Computed values

| Compound | Space group | System | Method | Frequency below which heat is carried in 100 nm grains (50%) [cm-1] | Frequency below which heat is carried in 100 nm grains (90%) [cm-1] |
|---|---|---|---|---|---|
| TiBaN₂ | P4/nmm | 300 K | r2SCAN | 99 | 450 |